Calculated properties

| Formula | Symmetry | System | Theory | Remark | Result |
|---|---|---|---|---|---|
| orthorhombic ZnSn2O3 | Pmn21 | - | HLE16 | - | direction-averaged hole mass mh (harmonic mean) 0.738 m₀ |
| orthorhombic KNOF2 (100) surface | Pnma | film thickness 6.9 Å | PBEsol | - | CBM depth below vacuum 3.15 eV |
| monoclinic ZnSr2GeN (010) surface | P21/m | film thickness 7.5 Å | r2SCAN+D3(BJ)-ATM | - | electronic density of states near the Fermi level (within about 0.2 eV) 0.739 states/eV per atom |
| rhombohedral AlGa5InAs7 | R3m | neutral missing As atom (site 4 of 7), 42-atom cell, chemical potentials of the pure elements | GAM | doubtful: it includes the strain energy of another functional's geometry | E_form 2.41 eV |